First-principles data

Q: What does r2SCAN give for monoclinic Ba2Cu2HfS5 in C2/m, no. 12?
A: The one-dimensional r.m.s. amplitude of vibration of barium atoms at 0 K is 0.041 Å, the one-dimensional r.m.s. amplitude of vibration of copper atoms at 0 K is 0.051 Å, the one-dimensional r.m.s. amplitude of vibration of hafnium atoms at 0 K is 0.035 Å and the one-dimensional r.m.s. amplitude of vibration of sulfur atoms at 0 K is 0.051 Å.

Q: What does r2SCAN give for rhombohedral YZrN2 in R-3m, no. 166?
A: The one-dimensional r.m.s. amplitude of vibration of yttrium atoms at 0 K is 0.032 Å, the one-dimensional r.m.s. amplitude of vibration of zirconium atoms at 0 K is 0.032 Å and the one-dimensional r.m.s. amplitude of vibration of nitrogen atoms at 0 K is 0.053 Å.

Q: What does r2SCAN give for trigonal Li2ZrN2 in P-3m1, no. 164?
A: The one-dimensional r.m.s. amplitude of vibration of lithium atoms at 0 K is 0.076 Å, the one-dimensional r.m.s. amplitude of vibration of zirconium atoms at 0 K is 0.034 Å and the one-dimensional r.m.s. amplitude of vibration of nitrogen atoms at 0 K is 0.052 Å.

Q: What does r2SCAN give for tetragonal Zn2TiO4 in P4322, no. 95?
A: The one-dimensional r.m.s. amplitude of vibration of zinc atoms at 0 K is 0.043 Å, the one-dimensional r.m.s. amplitude of vibration of titanium atoms at 0 K is 0.042 Å and the one-dimensional r.m.s. amplitude of vibration of oxygen atoms at 0 K is 0.054 Å.

Task: estimate the r2SCAN+rVV10 result for Zr2TiS6 in C2/m.
Answer: one-dimensional r.m.s. amplitude of vibration of zirconium atoms at 0 K 0.042 Å, one-dimensional r.m.s. amplitude of vibration of titanium atoms at 0 K 0.056 Å and one-dimensional r.m.s. amplitude of vibration of sulfur atoms at 0 K 0.050 Å

Q: What does r2SCAN+rVV10 give for orthorhombic Cs5GeAs3 in Pnma, no. 62?
A: The one-dimensional r.m.s. amplitude of vibration of cesium atoms at 0 K is 0.052 Å, the one-dimensional r.m.s. amplitude of vibration of germanium atoms at 0 K is 0.045 Å and the one-dimensional r.m.s. amplitude of vibration of arsenic atoms at 0 K is 0.053 Å.

Task: estimate the r2SCAN result for rhombohedral Sr3BiO6 in R-3, no. 148.
Answer: one-dimensional r.m.s. amplitude of vibration of strontium atoms at 0 K 0.041 Å, one-dimensional r.m.s. amplitude of vibration of bismuth atoms at 0 K 0.031 Å and one-dimensional r.m.s. amplitude of vibration of oxygen atoms at 0 K 0.063 Å

Task: estimate the r2SCAN result for Y2O2(SO4) in C2/c.
Answer: one-dimensional r.m.s. amplitude of vibration of yttrium atoms at 0 K 0.036 Å, one-dimensional r.m.s. amplitude of vibration of sulfur atoms at 0 K 0.040 Å and one-dimensional r.m.s. amplitude of vibration of oxygen atoms at 0 K 0.057 Å

Task: estimate the r2SCAN+rVV10 result for CaMg2BiAs in P3m1.
Answer: one-dimensional r.m.s. amplitude of vibration of calcium atoms at 0 K 0.056 Å, one-dimensional r.m.s. amplitude of vibration of magnesium atoms at 0 K 0.060 Å, one-dimensional r.m.s. amplitude of vibration of bismuth atoms at 0 K 0.035 Å and one-dimensional r.m.s. amplitude of vibration of arsenic atoms at 0 K 0.044 Å

Q: What does r2SCAN+rVV10 give for tetragonal Cu2MgSnTe4 in I-4, no. 82?
A: The one-dimensional r.m.s. amplitude of vibration of copper atoms at 0 K is 0.053 Å, the one-dimensional r.m.s. amplitude of vibration of magnesium atoms at 0 K is 0.062 Å, the one-dimensional r.m.s. amplitude of vibration of tin atoms at 0 K is 0.041 Å and the one-dimensional r.m.s. amplitude of vibration of tellurium atoms at 0 K is 0.041 Å.

Q: What does r2SCAN+rVV10 give for monoclinic MnSbSe4 in P2/m, no. 10?
A: The one-dimensional r.m.s. amplitude of vibration of manganese atoms at 0 K is 0.044 Å, the one-dimensional r.m.s. amplitude of vibration of antimony atoms at 0 K is 0.039 Å and the one-dimensional r.m.s. amplitude of vibration of selenium atoms at 0 K is 0.044 Å.

Q: What does r2SCAN give for GdZnAsO in P4/nmm?
A: The one-dimensional r.m.s. amplitude of vibration of gadolinium atoms at 0 K is 0.033 Å, the one-dimensional r.m.s. amplitude of vibration of zinc atoms at 0 K is 0.048 Å, the one-dimensional r.m.s. amplitude of vibration of arsenic atoms at 0 K is 0.043 Å and the one-dimensional r.m.s. amplitude of vibration of oxygen atoms at 0 K is 0.054 Å.

Task: estimate the r2SCAN result for tetragonal CuMg30AlO32 in P4/mmm, no. 123.
Answer: one-dimensional r.m.s. amplitude of vibration of copper atoms at 0 K 0.050 Å, one-dimensional r.m.s. amplitude of vibration of magnesium atoms at 0 K 0.047 Å, one-dimensional r.m.s. amplitude of vibration of aluminum atoms at 0 K 0.044 Å and one-dimensional r.m.s. amplitude of vibration of oxygen atoms at 0 K 0.051 Å

Task: estimate the r2SCAN result for orthorhombic Ba2Ta2O7 in Cmcm, no. 63.
Answer: one-dimensional r.m.s. amplitude of vibration of barium atoms at 0 K 0.037 Å, one-dimensional r.m.s. amplitude of vibration of tantalum atoms at 0 K 0.027 Å and one-dimensional r.m.s. amplitude of vibration of oxygen atoms at 0 K 0.057 Å

Q: What does r2SCAN+rVV10 give for Ba3Se2S in Immm?
A: The one-dimensional r.m.s. amplitude of vibration of barium atoms at 0 K is 0.040 Å, the one-dimensional r.m.s. amplitude of vibration of selenium atoms at 0 K is 0.046 Å and the one-dimensional r.m.s. amplitude of vibration of sulfur atoms at 0 K is 0.058 Å.

Q: What does r2SCAN+rVV10 give for CuAl5Te8 in C2?
A: The one-dimensional r.m.s. amplitude of vibration of copper atoms at 0 K is 0.053 Å, the one-dimensional r.m.s. amplitude of vibration of aluminum atoms at 0 K is 0.055 Å and the one-dimensional r.m.s. amplitude of vibration of tellurium atoms at 0 K is 0.041 Å.

Task: estimate the r2SCAN result for monoclinic GdRuO4 in C2/c, no. 15.
Answer: one-dimensional r.m.s. amplitude of vibration of gadolinium atoms at 0 K 0.031 Å, one-dimensional r.m.s. amplitude of vibration of ruthenium atoms at 0 K 0.030 Å and one-dimensional r.m.s. amplitude of vibration of oxygen atoms at 0 K 0.055 Å

Task: estimate the r2SCAN+rVV10 result for trigonal MgZnSe2 in P3m1, no. 156.
Answer: one-dimensional r.m.s. amplitude of vibration of magnesium atoms at 0 K 0.060 Å, one-dimensional r.m.s. amplitude of vibration of zinc atoms at 0 K 0.050 Å and one-dimensional r.m.s. amplitude of vibration of selenium atoms at 0 K 0.045 Å

Task: estimate the r2SCAN result for Sr3Al2SnO9 in P-3m1.
Answer: one-dimensional r.m.s. amplitude of vibration of strontium atoms at 0 K 0.041 Å, one-dimensional r.m.s. amplitude of vibration of aluminum atoms at 0 K 0.044 Å, one-dimensional r.m.s. amplitude of vibration of tin atoms at 0 K 0.028 Å and one-dimensional r.m.s. amplitude of vibration of oxygen atoms at 0 K 0.060 Å

Task: estimate the r2SCAN result for diopside (CaMgSi2O6) in C2/c, no. 15.
Answer: one-dimensional r.m.s. amplitude of vibration of calcium atoms at 0 K 0.048 Å, one-dimensional r.m.s. amplitude of vibration of magnesium atoms at 0 K 0.049 Å, one-dimensional r.m.s. amplitude of vibration of silicon atoms at 0 K 0.040 Å and one-dimensional r.m.s. amplitude of vibration of oxygen atoms at 0 K 0.054 Å

Q: What does r2SCAN+rVV10 give for cubic Ca3AsCl3 in Pm-3m, no. 221?
A: The one-dimensional r.m.s. amplitude of vibration of calcium atoms at 0 K is 0.053 Å, the one-dimensional r.m.s. amplitude of vibration of arsenic atoms at 0 K is 0.041 Å and the one-dimensional r.m.s. amplitude of vibration of chlorine atoms at 0 K is 0.066 Å.

Task: estimate the r2SCAN result for monoclinic Sn3(P2O7)2 in P21/c, no. 14.
Answer: one-dimensional r.m.s. amplitude of vibration of tin atoms at 0 K 0.040 Å, one-dimensional r.m.s. amplitude of vibration of phosphorus atoms at 0 K 0.043 Å and one-dimensional r.m.s. amplitude of vibration of oxygen atoms at 0 K 0.061 Å

Task: estimate the r2SCAN result for monoclinic CdSiAsP in Cc, no. 9.
Answer: one-dimensional r.m.s. amplitude of vibration of cadmium atoms at 0 K 0.044 Å, one-dimensional r.m.s. amplitude of vibration of silicon atoms at 0 K 0.049 Å, one-dimensional r.m.s. amplitude of vibration of arsenic atoms at 0 K 0.041 Å and one-dimensional r.m.s. amplitude of vibration of phosphorus atoms at 0 K 0.049 Å

Task: estimate the r2SCAN result for Cd4OF6 in P42/nmc.
Answer: one-dimensional r.m.s. amplitude of vibration of cadmium atoms at 0 K 0.038 Å, one-dimensional r.m.s. amplitude of vibration of oxygen atoms at 0 K 0.055 Å and one-dimensional r.m.s. amplitude of vibration of fluorine atoms at 0 K 0.064 Å